1. amorphous In-Ga-Zn oxide (In:Ga:Zn = 4:1:1), O atom (bonded to 4 In at 2.16 to 2.41 Å), defect-free, quenched sample 5: HSE06 on r2SCAN geometries (remark: such values missed their lab check; a learned potential made the glass; the sign means little, as η is near 1) ¹⁷O quadrupolar coupling constant C_Q -1.56 MHz
2. amorphous InZnO_x (In/Zn = 2/1), O atom (bonded to 2 In and 2 Zn; 3.10 Å from the defect) at an O vacancy holding one H (charge -1; as H on metal; the missing O was bonded to 3 In; nearest metals In at 1.8 Å, In at 2.0 Å, In at 3.0 Å, In at 3.5 Å and Zn at 3.5 Å): r2SCAN (remark: such values missed their lab check; a learned potential made the glass; it may ionize in a larger cell; metals trap two of the electrons, and in HSE06 such forms are almost never as stable as charge +1; includes a lasting rearrangement of the glass) ¹⁷O quadrupolar coupling constant C_Q -2.33 MHz, electric field gradient asymmetry parameter 0.26
3. a-In–Ga–Zn–O with cation ratio In:Ga:Zn = 1:4:1, O atom (bonded to 1 In, 1 Ga and 1 Zn; 3.69 Å from the defect) at interstitial H (charge +1; as a hydroxyl; nearest metals Ga at 2.4 Å, In at 2.8 Å, Ga at 2.8 Å, Ga at 3.0 Å and In at 3.1 Å): LAK on r2SCAN geometries (remark: such values missed their lab check; a learned potential made the glass) ¹⁷O quadrupolar coupling constant C_Q 5.69 MHz
4. amorphous Ga-Zn oxide (Ga:Zn = 5:1), O atom (bonded to 3 Ga; 2.39 Å from the defect) at interstitial H (charge +1; as a hydroxyl; nearest metals Ga at 2.3 Å, Ga at 2.4 Å, Ga at 2.7 Å, Ga at 2.9 Å and Ga at 3.1 Å): r2SCAN (remark: such values missed their lab check; a learned potential made the glass) ¹⁷O quadrupolar coupling constant C_Q 5.95 MHz, electric field gradient asymmetry parameter 0.31
5. a-In–Ga–Zn–O with cation ratio In:Ga:Zn = 3:2:1, O atom (bonded to 3 In and 1 Ga at 1.97 to 2.15 Å), defect-free, quenched sample 3: r2SCAN (remark: such values missed their lab check; a learned potential made the glass; the sign means little, as η is near 1) ¹⁷O quadrupolar coupling constant C_Q 0.75 MHz, electric field gradient asymmetry parameter 0.94
6. a-In–Ga–Zn–O with cation ratio In:Ga:Zn = 1:2:1, O atom (bonded to 1 In and 2 Ga; 1.79 Å from the defect) at interstitial H (charge +1; as a hydroxyl; nearest metals Zn at 2.4 Å, Ga at 2.4 Å, In at 2.6 Å, In at 2.6 Å and In at 2.7 Å): r2SCAN (remark: such values missed their lab check; a learned potential made the glass) ¹⁷O quadrupolar coupling constant C_Q 5.02 MHz, electric field gradient asymmetry parameter 0.57
7. amorphous InGaO_x (In/Ga = 3/1), O atom (bonded to 3 In and 1 Ga; 3.03 Å from the defect) at an O vacancy (charge +2; the missing O was bonded to 2 In and 1 Ga; nearest metals Ga at 2.3 Å, In at 2.5 Å, In at 2.5 Å, Ga at 2.6 Å and In at 2.9 Å): HSE06 on r2SCAN geometries (remark: such values missed their lab check; a learned potential made the glass) ¹⁷O quadrupolar coupling constant C_Q -3.72 MHz
8. a-InGaZnO<sub>4</sub> (cooling rate 3 K/ps), O atom (bonded to 2 Ga and 1 Zn; 3.31 Å from the defect) at interstitial H (charge +1; as a hydroxyl; nearest metals In at 2.6 Å, In at 2.6 Å, In at 2.6 Å, Zn at 2.7 Å and Zn at 3.0 Å): LAK on r2SCAN geometries (remark: such values missed their lab check; a learned potential made the glass) ¹⁷O quadrupolar coupling constant C_Q 4.82 MHz
9. amorphous InGaO_x (In/Ga = 1/1), O atom (bonded to 1 In and 2 Ga; 3.27 Å from the defect) at an O vacancy (charge +2; the missing O was bonded to 1 In and 2 Ga; nearest metals Ga at 2.1 Å, In at 2.3 Å, Ga at 2.4 Å, Ga at 3.0 Å and In at 3.5 Å): r2SCAN (remark: such values missed their lab check; a learned potential made the glass) ¹⁷O quadrupolar coupling constant C_Q 6.00 MHz, electric field gradient asymmetry parameter 0.23
10. amorphous Ga-Zn oxide (Ga:Zn = 1:1), O atom (bonded to 2 Ga and 1 Zn; 3.79 Å from the defect) at an O vacancy (charge +2; the missing O was bonded to 2 Ga and 1 Zn; nearest metals Ga at 2.0 Å, Ga at 2.4 Å, Zn at 2.7 Å, Ga at 3.5 Å and Ga at 3.7 Å): HSE06 on r2SCAN geometries (remark: such values missed their lab check; a learned potential made the glass) ¹⁷O quadrupolar coupling constant C_Q 6.86 MHz
11. amorphous InGaO_x (In/Ga = 2/1), O atom (bonded to 3 In and 1 Ga at 2.03 to 2.31 Å), defect-free, quenched sample 6: HSE06 on r2SCAN geometries (remark: such values missed their lab check; a learned potential made the glass) ¹⁷O quadrupolar coupling constant C_Q 2.26 MHz
12. amorphous In-Ga oxide (In:Ga = 1:5), O atom (bonded to 3 Ga; 2.79 Å from the defect) at an O vacancy (charge +2; the missing O was bonded to 4 Ga; nearest metals Ga at 2.2 Å, Ga at 2.3 Å, Ga at 3.1 Å, Ga at 3.1 Å and Ga at 3.1 Å): HSE06 on r2SCAN geometries (remark: such values missed their lab check; a learned potential made the glass; includes a lasting rearrangement of the glass) ¹⁷O quadrupolar coupling constant C_Q 6.93 MHz
13. amorphous InGaO_x (In/Ga = 1/2), O atom (bonded to 2 In and 1 Ga at 1.84 to 2.12 Å), defect-free, quenched sample 3: HSE06 on r2SCAN geometries (remark: such values missed their lab check; a learned potential made the glass) ¹⁷O quadrupolar coupling constant C_Q 4.60 MHz
14. amorphous InZnO_x (In/Zn = 1/2), O atom (bonded to 2 In and 2 Zn; 2.95 Å from the defect) at an O vacancy with two H 4.3 Å away (charge 0; as two H on metals; the missing O was bonded to 4 In; the metals nearest to the vacant site are In at 2.2 Å, In at 2.7 Å, In at 2.7 Å, In at 2.9 Å and Zn at 3.0 Å): r2SCAN (remark: such values missed their lab check; a learned potential made the glass; includes a lasting rearrangement of the glass; the sign means little, as η is near 1) ¹⁷O quadrupolar coupling constant C_Q -2.42 MHz, electric field gradient asymmetry parameter 0.95
15. amorphous GaZnO_x (Ga/Zn = 2/1), O atom (bonded to 2 Ga and 1 Zn; 3.26 Å from the defect) at interstitial H (charge +1; as a hydroxyl; nearest metals Zn at 2.4 Å, Ga at 2.4 Å, Ga at 2.5 Å, Zn at 2.6 Å and Ga at 2.7 Å): r2SCAN (remark: such values missed their lab check; a learned potential made the glass) ¹⁷O quadrupolar coupling constant C_Q 5.91 MHz, electric field gradient asymmetry parameter 0.33
16. amorphous Ga-Zn oxide (Ga:Zn = 1:2), O atom (bonded to 3 Zn; 3.18 Å from the defect) at an O vacancy with one H 2.4 Å away (charge -1; as H on metal; the missing O was bonded to 1 Ga and 3 Zn; the metals nearest to the vacant site are Zn at 1.6 Å, Ga at 1.8 Å, Zn at 2.0 Å, Zn at 2.5 Å and Zn at 3.5 Å): r2SCAN (remark: such values missed their lab check; a learned potential made the glass; metals trap two of the electrons, and in HSE06 such forms are almost never as stable as charge +1) ¹⁷O quadrupolar coupling constant C_Q 4.89 MHz, electric field gradient asymmetry parameter 0.28
17. amorphous In-Zn oxide (In:Zn = 1:3), O atom (neighbours Zn at 1.95 Å (which has 4 O), Zn at 2.05 Å (5 O), In at 2.14 Å (4 O), In at 2.27 Å (6 O); 1.93 Å from the defect) at an O vacancy (charge +2; the missing O was bonded to 1 In and 3 Zn; nearest metals Zn at 2.3 Å, In at 2.3 Å, Zn at 2.6 Å, Zn at 2.7 Å and Zn at 2.7 Å): HSE06 on r2SCAN geometries (remark: such values missed their lab check; a learned potential made the glass) ¹⁷O quadrupolar coupling constant C_Q -2.94 MHz, electric field gradient asymmetry parameter 0.31
18. a-In–Ga–Zn–O with cation ratio In:Ga:Zn = 3:1:1, O atom (bonded to 3 In and 1 Ga; 3.96 Å from the defect) at an O vacancy holding one H (charge -1; as H on metal; the missing O was bonded to 2 In and 2 Zn; nearest metals Zn at 1.9 Å, In at 2.2 Å, In at 2.3 Å, Zn at 2.3 Å and Zn at 3.0 Å): r2SCAN (remark: such values missed their lab check; a learned potential made the glass; it may ionize in a larger cell; metals trap two of the electrons, and in HSE06 such forms are almost never as stable as charge +1) ¹⁷O quadrupolar coupling constant C_Q 3.28 MHz, electric field gradient asymmetry parameter 0.03
19. amorphous GaZnO_x (Ga/Zn = 1/5), O atom (bonded to 1 Ga and 3 Zn; 3.25 Å from the defect) at interstitial H (charge +1; as a hydroxyl; nearest metals Ga at 2.4 Å, Zn at 2.4 Å, Zn at 2.5 Å, Ga at 2.6 Å and Zn at 2.7 Å): r2SCAN (remark: such values missed their lab check; a learned potential made the glass) ¹⁷O quadrupolar coupling constant C_Q -2.88 MHz, electric field gradient asymmetry parameter 0.36
20. a-In–Ga–Zn–O with cation ratio In:Ga:Zn = 5:1:6, O atom (bonded to 2 In and 1 Zn; 3.19 Å from the defect) at two interstitial H from a split H2 (charge 0; as one H on metal and a hydroxyl; the metals nearest to either H are Zn at 1.7 Å, Zn at 1.8 Å, In at 2.7 Å, Zn at 2.7 Å and Zn at 2.7 Å): HSE06 on r2SCAN geometries (remark: such values missed their lab check; a learned potential made the glass) ¹⁷O quadrupolar coupling constant C_Q 4.80 MHz
21. a-In–Ga–Zn–O with cation ratio In:Ga:Zn = 2:3:1, O atom (bonded to 2 In and 1 Ga; 3.38 Å from the defect) at an O vacancy (charge +2; the missing O was bonded to 1 In, 1 Ga and 1 Zn; nearest metals Zn at 2.3 Å, In at 2.4 Å, Ga at 2.6 Å, In at 3.0 Å and In at 3.2 Å): r2SCAN (remark: such values missed their lab check; a learned potential made the glass; includes a lasting rearrangement of the glass) ¹⁷O quadrupolar coupling constant C_Q 2.89 MHz, electric field gradient asymmetry parameter 0.66
22. a-In–Ga–Zn–O with cation ratio In:Ga:Zn = 2:1:2, O atom (neighbours Ga at 1.84 Å (which has 4 O), Zn at 2.02 Å (5 O), Zn at 2.04 Å (4 O); 2.44 Å from the defect) at interstitial H (charge -1; as H on metal; nearest metals Zn at 1.7 Å, Ga at 2.0 Å, Zn at 2.0 Å, Ga at 3.1 Å and Zn at 3.2 Å): r2SCAN (remark: such values missed their lab check; a learned potential made the glass; usually not the lowest form at this charge) ¹⁷O quadrupolar coupling constant C_Q 4.80 MHz, electric field gradient asymmetry parameter 0.05
23. amorphous Ga<sub>2</sub>O<sub>3</sub> (a-Ga<sub>2</sub>O<sub>3</sub>), O atom (bonded to 3 Ga; 1.97 Å from the defect) at an O vacancy (charge +2; the missing O was bonded to 4 Ga; nearest metals Ga at 2.1 Å, Ga at 2.1 Å, Ga at 2.3 Å, Ga at 2.4 Å and Ga at 3.1 Å): HSE06 on r2SCAN geometries (remark: such values missed their lab check; a learned potential made the glass) ¹⁷O quadrupolar coupling constant C_Q 5.66 MHz
24. a-In–Ga–Zn–O with cation ratio In:Ga:Zn = 3:1:2, O atom (bonded to 1 In, 1 Ga and 2 Zn; 2.86 Å from the defect) at interstitial H (charge -1; as a hydroxyl; nearest metals Ga at 2.3 Å, Zn at 2.6 Å, In at 2.7 Å, Ga at 2.8 Å and In at 2.8 Å): HSE06 on r2SCAN geometries (remark: such values missed their lab check; a learned potential made the glass; it may ionize in a larger cell; metals trap two of the electrons, and in HSE06 such forms are almost never as stable as charge +1) ¹⁷O quadrupolar coupling constant C_Q 2.05 MHz